Simulation summary

| Compound | Symmetry | Functional | Remark | Formation energy per atom [eV atom⁻¹] | measured |
|---|---|---|---|---|---|
| fluorite-type strontium chloride | Fm3̄m, No. 225 | RPA@r²SCAN | - | -2.86 | formation enthalpy -828.4 kJ/mol (298 K) |
| Cr2B | I4/mcm | WC | - | -0.40 | - |
| RuNi3SiGe | P-6m2 | RPA@r²SCAN | - | -0.19 | - |
| Ba-Au compound BaAu₂ | P6/mmm, No. 191 | WC | doubtful: it includes the strain energy of another functional's geometry | -0.69 | - |
| NbMo₂Se₂Te₄ | P3m1, No. 156 | rVV10 | - | -0.37 | - |
| MgCd₄S₄Te | I4̄m2, No. 119 | DFT (PBEsol) | - | -0.71 | - |
| Ta-Ru-Ga compound Ta₃Ru₃Ga₂ | R3m, No. 160 | r²SCAN+SOC | - | -0.36 | - |
| nickel gallium lead oxide (NiGaPb₂O₆) | R3, No. 146 | AM05 | doubtful: it includes the strain energy of another functional's geometry | -1.01 | - |
| Hf-Ta-Fe compound HfTaFe₄ | P3̄m1, No. 164 | SCAN+rVV10 | doubtful: it includes the strain energy of another functional's geometry | -0.19 | - |
| Ag₄Zn₂Sn₂SOTe₆ | Cm, No. 8 | DFT (PBEsol) | - | -0.23 | - |
| Pt-Au compound Pt₅Au | P4/mmm, No. 123 | PET-OMat-S (machine-learned potential) | - | 0.01 | - |
| KRbCd₂Sb₂Cl₁₂ | C2, No. 5 | PET-OMat-S (machine-learned potential) | - | -1.40 | - |
| silver palladium mercury chloride (Ag₂PdHg₂Cl₈) | C2/m, No. 12 | rMS-RPBEl | doubtful: it includes the strain energy of another functional's geometry | -0.37 | - |
| cesium lead oxide (Cs₂PbO₂) | P1̄, No. 2 | MACE-MPA-0 (machine-learned potential) | - | -1.34 | - |
| Hf-Nb-Sn compound Hf₂NbSn | Cmcm, No. 63 | PET-OMat-S (machine-learned potential) | - | -0.27 | - |
| Nb-Ni-Al compound NbNi₄Al | F4̄3m, No. 216 | DFT (r2SCAN) | - | -0.30 | - |
| strontium cadmium antimonide (Sr₂CdSb₂) | Cmc2₁, No. 36 | DFT (PBEsol) | - | -0.85 | - |
| L12 Ni₃Fe | - | DFT-LDA | - | -0.06 | - |
| NaBaAgHfS₄ | P4̄2₁m, No. 113 | hybrid DFT (HSE06) | - | -1.47 | - |
| lanthanum copper sulfide (La₂Cu₂S₅) | P4₂/m, No. 84 | hybrid DFT (HSE06) | - | -1.34 | - |
| NaAu3ZrTe4 | P-42m | DFT (PBEsol) | - | -0.32 | - |
| titanium cobalt nickel silicide (Ti₂CoNi₂Si₄) | P3̄m1, No. 164 | DFT (r2SCAN) | - | -0.54 | - |
| InSnSb | I4mm | RPA@r²SCAN | doubtful: it includes the strain energy of another functional's geometry | 0.10 | - |
| Ce2ZrO6 | P-3m1 | DFT (r2SCAN) | - | -3.74 | - |
| ZnHfO3 | R3c | vdW-DF | - | -3.02 | - |
| CoRh2Te2Se2 | Imma | hybrid DFT (HSE06) | doubtful: it includes the strain energy of another functional's geometry | -0.34 | - |
| Ti-Pt-Al compound TiPt₂Al | P4/mmm, No. 123 | rMS-RPBEl | - | -1.04 | - |
| Ta-Ti-Cr-Mo compound TaTi₂Cr₄Mo | Pmmm, No. 47 | MACE-MPA-0 (machine-learned potential) | - | 0.10 | - |
| rhodium germanide (RhGe₂) | Fm3̄m, No. 225 | rMS-RPBEl | - | -0.39 | - |
| NaLi5Se6 | R32 | r²SCAN+D3(BJ) | doubtful: it includes the strain energy of another functional's geometry | -1.00 | - |
| InBN2 | C2/m | DFT-LDA | doubtful: it includes the strain energy of another functional's geometry | -0.27 | - |
| rubidium lithium platinum fluoride (RbLiPtF₆) | P312, No. 149 | DFT (PBEsol) | - | -2.15 | - |